Computed values

orthorhombic Ca₂RhPtZn (0 1 1) (Imm2, orthorhombic), terminated by a half layer of Zn over Pt and, on the other side, terminated by a half layer of Zn over Rh by r²SCAN => mean surface energy γ 1.15 J/m^2, mean direction-averaged surface stress (tensile positive) 0.6 N/m
Ba2Ir2InSn3 (Cm), (100) surface, ending in Ba over InSn and, on the other side, ending in Ba over 2 Sn by r²SCAN => mean surface energy γ 0.58 J/m^2, mean direction-averaged surface stress (tensile positive) 0.3 N/m
hexagonal HfRhGa (101̄0) (P6̄2m, hexagonal), terminated by a half layer of Ga over Rh and, on the other side, terminated by a half layer of Ga over HfRhGa by r²SCAN => mean surface energy γ 2.05 J/m^2, mean direction-averaged surface stress (tensile positive) 1.2 N/m
orthorhombic Zr₃N (0 1 0) (Cmme, orthorhombic), terminated by 2 Zr over Zr₂N and, on the other side, terminated by Zr₂N over Zr₂N by r²SCAN => mean surface energy γ 1.63 J/m^2, mean direction-averaged surface stress (tensile positive) 2.3 N/m
rhombohedral Sc₄Ru₃Al (101̄1) (R3̄m, rhombohedral), terminated by Sc over Ru, Sc and Ru and, on the other side, terminated by Al over Sc by r²SCAN => mean surface energy γ 1.72 J/m^2, mean direction-averaged surface stress (tensile positive) 1.9 N/m
rhombohedral Fe₂Co₂Ge (101̄1) (R3̄m, rhombohedral), terminated by Ge over Fe and, on the other side, terminated by Fe over Co by r²SCAN => mean surface energy γ 2.22 J/m^2, mean direction-averaged surface stress (tensile positive) 2.5 N/m
tetragonal Mg₂InGa₂ (2 1 0) (P4/mbm, tetragonal), terminated by In over Ga and, on the other side, terminated by Ga over Ga and Mg by r²SCAN => mean surface energy γ 0.61 J/m^2, mean direction-averaged surface stress (tensile positive) 0.9 N/m
Mg5Te4Se (P3m1), (10-10) surface, ending in Mg5Te5 over Mg5Te3Se2 and, on the other side, ending in Mg5Te3Se2 over Mg5Te5 by r2SCAN+rVV10 => mean surface energy γ 0.43 J/m^2, occupied surface-state level above the bulk VBM 0.21 eV, mean direction-averaged surface stress (tensile positive) 0.1 N/m